Compound	Space group	Functional	Result	experimental value
γ-germanium telluride	-	GGA-PBEsol	density 6.292 g/cm³; mean distance to the nearest neighbour 2.877 Å; lattice constant a 7.263 Å; lattice constant b 4.092 Å; lattice constant c 7.112 Å; mean distance from the Ge site to its 8 nearest neighbours 3.147 Å	GeTe (R3m): density = 6.14 g/cm³
LaAg2Al2	I4/mmm	r²SCAN	density 6.308 g/cm³; mean distance to the nearest neighbour 2.769 Å; lattice constant a 4.533 Å; lattice constant c 10.47 Å; mean distance from the Al site to its 5 nearest neighbours 2.617 Å	-
Ca₂PtNiGe₂	P4̄m2, no. 115	r²SCAN	density 6.584 g/cm³; mean distance to the nearest neighbour 2.680 Å; lattice constant a 4.246 Å; lattice constant c 6.702 Å; mean distance from the Pt site to its 4 nearest neighbours 2.507 Å	-
WHfVO₆	P2, no. 3	GGA-PBEsol	density 4.365 g/cm³; mean distance to the nearest neighbour 1.830 Å; lattice constant a 5.578 Å; lattice constant b 6.791 Å; lattice constant c 5.656 Å; β of the conventional cell 115.3 °	-
MgNaN	Ama2, no. 40	r²SCAN	density 2.023 g/cm³; mean distance to the nearest neighbour 2.059 Å; lattice constant a 6.128 Å; lattice constant b 5.870 Å; lattice constant c 5.596 Å; mean distance from the Na site to its first shell of neighbours 2.226 Å	-
GeInF₅	C2/c, no. 15	r²SCAN	density 4.296 g/cm³; mean distance to the nearest neighbour 1.991 Å; lattice constant a 8.023 Å; lattice constant b 7.247 Å; lattice constant c 7.837 Å; β of the conventional cell 106.6 °	-
ZrV2N3	P4/mmm	r²SCAN	density 6.297 g/cm³; mean distance to the nearest neighbour 2.090 Å; lattice constant a 3.104 Å; lattice constant c 12.87 Å; mean distance from the V site to its 6 nearest neighbours 2.167 Å	-
MgBePb₂P₂As₂	P1, no. 1	r²SCAN	density 5.520 g/cm³; mean distance to the nearest neighbour 2.369 Å; lattice constant a 5.786 Å; lattice constant b 5.791 Å; lattice constant c 7.173 Å; mean distance from Pb to its 4 nearest neighbours 2.678 Å	-